Ti2SbS (space group No. 194) / DFT (r2SCAN) / density ρ: 5.84 g/cm3 / cohesive energy of the solid: 4.79 eV/atom / total density of states (TDOS) at EF: 0.54 per eV per atom
K2MnTe2 (space group No. 72) / r2SCAN+rVV10 / density ρ: 3.64 g/cm3 / energy relative to competing phases: -37 meV/atom / cohesive energy of the solid: 3.14 eV/atom
K2Ga2O(BO3)2 (space group No. 150) / r2SCAN+rVV10 / density ρ: 3.21 g/cm3 / energy relative to competing phases: 3 meV/atom / cohesive energy of the solid: 5.47 eV/atom
LiSrAuSbAs (space group No. 129) / DFT-PBE / density ρ: 6.79 g/cm3 / energy relative to competing phases: 39 meV/atom / cohesive energy of the solid: 3.09 eV/atom / total density of states (TDOS) at EF: 0.17 per eV per atom